DFT (r2SCAN) gives cubic Al2PAs (F-43m) (remark: doubtful: it includes the strain energy of another functional's geometry) a relative energy E_rel (reference: P-4m2 ordering) of 1.601 meV atom⁻¹.

DFT (PBE) predicts that tetragonal CoRh4Al5 (P4/m) (remark: doubtful: it includes the strain energy of another functional's geometry) has an E_f of -1.0 eV per atom.

GW (G₀W₀@PBE) gives YBiGaN3 (P3m1) a calculated Eg^dir of 0.710 eV.

HSE06@PBE predicts that a sheet of W3S4Se2 (remark: doubtful) has an EA of 3.0 eV.

DFT (r2SCAN) predicts that A15 V3Pb has an E_f of 0.2 eV per atom.

DFT (PBE) predicts that orthorhombic RuAsP (Pmn21) (uniaxially strained by -2.25% along [001], zero transverse strain) has a calculated Eg^dir of 0.870 eV.

PBE+D3(BJ) gives monoclinic ZrPtS4 (P2/m) (-3% biaxial strain parallel to (100)) a distance from S to its farthest first-shell neighbor of 2.531 Å and a relative change in the (100) interplanar spacing of 2.439 %.

PBE+D3(BJ) gives trigonal Tl2Ga2SSe3 (P3m1) an incompressibility of 28 GPa.